* half-Heusler BiPtLu (F-43m): revPBE formation energy -0.95 eV/atom